Calculated properties

## hexagonal MgCuP (No. 186)
HSE06 results
atomic volume: 15 Å^3/atom

## orthorhombic Bi3InTe6 (No. 36)
PET-OMat-S (machine-learned potential) results
atomic volume: 37 Å^3/atom

## CdZn3STe3 (Cm)
Stillinger-Weber (force field) results
atomic volume: 27 Å^3/atom

## tetragonal SrCo2N2 (No. 140)
r2SCAN+rVV10 results
atomic volume: 15 Å^3/atom

## In8Sn (I4/mmm)
PET-OMAD-S (machine-learned potential) results
remark: doubtful: it relaxed to a cell whose proportions differ from the given one's by over 8%
atomic volume: 26 Å^3/atom

## RuPt2Al4 (R-3m)
PET-MAD-S 1.6 (machine-learned potential) results
atomic volume: 15 Å^3/atom

## monoclinic MnW3B8 (No. 6)
r²SCAN results
atomic volume: 9 Å^3/atom

## orthorhombic V2Pt3Pd (No. 65)
PBEsol results
atomic volume: 14 Å^3/atom

## monoclinic PtNiGa (No. 12)
r²SCAN results
atomic volume: 13 Å^3/atom

## monoclinic SnGePb3Si3 (No. 8)
SCAN results
atomic volume: 29 Å^3/atom

## orthorhombic MnCo (No. 51)
MEAM (force field) results
atomic volume: 11 Å^3/atom

## orthorhombic Au8Ag3Al2 (No. 65)
PBEsol results
atomic volume: 18 Å^3/atom

## tetragonal LuPt5As (No. 123)
PBEsol results
atomic volume: 16 Å^3/atom

## rhombohedral NiCuAl3 (No. 160)
r2SCAN+rVV10 results
atomic volume: 13 Å^3/atom

## Co3NiCu3 (I4mm)
PET-OMat-S (machine-learned potential) results
atomic volume: 11 Å^3/atom

## tetragonal Nb2Ir6Al3Si (No. 107)
PBEsol results
atomic volume: 14 Å^3/atom